PBEsol predicts that Hg4AgCuAl2 (space group R-3m) (on the lattice of Au4AgCuAl2) has a density of states within about 0.2 eV of the Fermi level of 0.334 states/eV per atom.

HISS predicts that SnCoAu₂ (space group F4̄3m) has a net moment of 0.48 μB/atom.